Computed values

MACE-MPA-0 (machine-learned potential) gives Al4MgZnO8 (F-43m) a cell volume per atom of 10 Å³/atom.
DFT-PBEsol gives B substituting for C (B(C)) in Hf2CSn MAX phase (1/8 substitution) (remark: doubtful) a substitution energy E_sub of 0.7 eV.
MACE-MPA-0 (machine-learned potential) gives neutral interstitial O (O(i)) in rhombohedral Mg2TiGeO6 (R3) (pure-element reservoirs, 40-atom supercell) a defect formation energy of 1.9 eV.
DFT-PBEsol gives the monoclinic PdNi(100) surface (C2/m) (d_slab = 8.5 Å) a near-Fermi-level density of states (DOS, window half-width ≈ 0.2 eV) of 1.629 states/eV per atom, a spin polarization near the Fermi level of -76.32 % and a largest single-site spin moment (m_max) of 0.846 μ_B.
DFT-PBEsol gives the monoclinic Mo6C5(110) surface (C2/m) (d_slab = 8.8 Å) a WF of 4.1 eV.
SevenNet-l3i5 (machine-learned potential) predicts that the m-ZrO2(001) surface (d_slab = 5.2 Å) has a surface formation energy of 1.0 J/m^2. In experiments on ZrO2 (monoclinic, P21/c), the mean surface energy is 3.4 J/m² (surface enthalpy, anhydrous surface, averaged over facets, calorimetry on nanoparticles).
PBE+D3(BJ) predicts that Bi substituting for Te (Bi(Te)) in rhombohedral ordered InTe0.25Se0.25S0.5 (R3m) (1/4 substitution) has an a of 4.000 Å, a unit-cell edge length c of 50.09 Å, a doped-site bond distance d_avg, averaged over the 3 nearest neighbours of 2.923 Å and a lattice volume change on a per-atom basis of -0.387 %.
DFT-PBEsol predicts that the (110) surface of TaC (F-43m) (11.9 Å film) has a surface formation energy of 2.5 J/m^2. Experimentally, TaC (phase not stated) has a mean surface energy of 1.29 J/m² (1373 K).